Formula	System	Method	Remark	Result
reaction H2* + I* → HI* + H* on Si-terminated hexagonal MoSi2(10-11)	-	harmonic transition-state theory on RPBE//rev-vdW-DF2	DFT didn't follow the whole path	log10 of the reverse rate constant in s⁻¹ at 300 °C, per site at unit coverages 8.3
O2* dissociation to 2 O* on Cp/Ru(0001) at 1.9 Cp/nm²	1.59 nm² of surface per periodic cell	harmonic transition-state theory on r²SCAN+rVV10//rev-vdW-DF2	the same calculation in rev-vdW-DF2 missed its lab check on clean surfaces' barriers; the saddle is mainly another motion than the bond's breaking	log10 of the reverse rate constant in s⁻¹ at 300 °C, per site at unit coverages -22.4
the reaction SiCl3N(C(CH3)(NCH(CH3)2))(CH(CH3)2)* → SiCl2N(C(CH3)(NCH(CH3)2))(CH(CH3)2)* + Cl* on Si-terminated CoSi2(111)	-	harmonic transition-state theory on r²SCAN+rVV10//rev-vdW-DF2	the same calculation in rev-vdW-DF2 missed its lab check on barriers	log10 of the reverse rate constant in s⁻¹ at 300 °C, per site at unit coverages -11.6; log10 of the probability of reaction per surface impingement from the gas at 300 °C -12.1
the reaction MoO* → Mo* + O* on Mo(110) precovered with 7.1 C per nm²	1.12 nm² cell	harmonic transition-state theory on optB88-vdW//rev-vdW-DF2	the same calculation in rev-vdW-DF2 missed its lab check on clean surfaces' barriers; the surface itself rearranges; the layer rearranges into a lower form than its reference; the layer has a lower arrangement that the search missed; the layer rearranges into a higher form than its reference, and a lower one may exist; the search may have missed a lower arrangement of the layer; may include a further rebuilding of the surface; only an estimate, as no saddle converged	log10 of the reverse rate constant in s⁻¹ at 300 °C, per site at unit coverages 4.7
reaction Cu(Me-amd)* → Cu* + Me-amd* on Al-terminated θ-CuAl2(001)	Me-amd: N,N'-dimethylacetamidinate	harmonic transition-state theory on RPBE//rev-vdW-DF2	the surface itself rearranges; no saddle, as the path falls straight to the products	log10 of the reverse rate constant in s⁻¹ at 300 °C, per site at unit coverages 5.9
surface step WOF4* + Si* ⟶ WOF3* + SiF* on tetragonal WSi2(112) terminated by Si	-	harmonic transition-state theory on optB88-vdW//rev-vdW-DF2	the same calculation in rev-vdW-DF2 missed its lab check on barriers; the surface itself rearranges	log10 of the reverse rate constant in s⁻¹ at 300 °C, per site at unit coverages -4.0
Si-terminated NiSi2(111): SiCl3OC(CH3)(CHC(CH3)(O))* -> SiCl2OC(CH3)(CHC(CH3)(O))* + Cl*	-	harmonic transition-state theory on RPBE//rev-vdW-DF2	-	log10 of the reverse rate constant in s⁻¹ at 300 °C, per site at unit coverages -6.0; log10 of the probability of reaction per surface impingement from the gas at 300 °C -17.2
the reaction cyclo[CH(SiI3)CHCHCHCH]* → (Cp)* + SiI3* on Si-terminated C49-TiSi2(021) (axes a < c < b)	-	harmonic transition-state theory on r²SCAN+rVV10//rev-vdW-DF2	the same calculation in rev-vdW-DF2 missed its lab check on barriers; the surface itself rearranges; an adsorbate has partly split	log10 of the reverse rate constant in s⁻¹ at 300 °C, per site at unit coverages -0.9
surface reaction TiI4(ads) + AlI3(ads) → AlI4(ads) + TiI3(ads) on Al-terminated Al3Ti(110)	-	harmonic transition-state theory on r²SCAN+rVV10//rev-vdW-DF2	the same calculation in rev-vdW-DF2 missed its lab check on barriers; a pose with a barely broken bond is lower; the program warned about an electronic state; close to its periodic image, so may depend on the cell's size; only an estimate, as no saddle converged; further bonds break past the saddle	log10 of the reverse rate constant in s⁻¹ at 300 °C, per site at unit coverages 7.6
the reaction HI* → H* + I* on Si-terminated TaSi2(10-12)	-	harmonic transition-state theory on rev-vdW-DF2	this method missed its lab check on barriers; the surface itself rearranges	log10 of the reverse rate constant in s⁻¹ at 300 °C, per site at unit coverages -1.4
elementary step Mo(NH)Br3* → Mo(HBr)NBr2* on β-Mo2N(001) with Mo/N termination	-	harmonic transition-state theory on rev-vdW-DF2	this method missed its lab check on barriers; a bond is so stretched that an adsorbate may be little more than its pieces; the program warned about an electronic state	log10(k_rev/s⁻¹) at 300 °C 8.1
reaction AlH2(Cp)* → AlH(Cp)* + H* on Al/Ir-terminated IrAl(110)	-	harmonic transition-state theory on r²SCAN+rVV10//rev-vdW-DF2	the same calculation in rev-vdW-DF2 missed its lab check on barriers; the saddle has no imaginary mode on a rigid slab	log10 of the reverse rate constant in s⁻¹ at 300 °C, per site at unit coverages 10.7; log10 of the probability of reaction per surface impingement from the gas at 300 °C 0.0
NiSi(111), Ni/Si-terminated: CN* → C* + N*	-	harmonic transition-state theory on RPBE//rev-vdW-DF2	the surface itself rearranges	log10 of the reverse rate constant in s⁻¹ at 300 °C, per site at unit coverages -0.2
decomposition of adsorbed Co(PF2)(PF3) to adsorbed Co(PF2) and adsorbed PF3 on Al/Co-terminated CoAl(110)	-	harmonic transition-state theory on r²SCAN+rVV10//rev-vdW-DF2	the same calculation in rev-vdW-DF2 missed its lab check on barriers; the energy of spin polarization is rev-vdW-DF2's; the saddle has no imaginary mode on a rigid slab; may be too high, as its change with spin is borrowed; an earlier saddle may be higher; the slab's lower magnetic state isn't used	log10 of the reverse rate constant in s⁻¹ at 300 °C, per site at unit coverages 10.4
the reaction CH3CH2CH2CH3* → CH3CH2CH2CH2* + H* on Al/Rh-terminated RhAl(110)	-	harmonic transition-state theory on RPBE//rev-vdW-DF2	-	log10 of the reverse rate constant in s⁻¹ at 300 °C, per site at unit coverages 8.7; log10 of the probability of reaction per surface impingement from the gas at 300 °C -14.0
reaction Ir(C2H4)2(Cp)* + H* → Ir(C2H4)2* + CpH* on Si-terminated IrSi(011) (axes b < a < c)	-	harmonic transition-state theory on optB88-vdW//rev-vdW-DF2	the same calculation in rev-vdW-DF2 missed its lab check on barriers; the path may rise further; only an estimate, as no saddle converged	log10 of the reverse rate constant in s⁻¹ at 300 °C, per site at unit coverages -13.3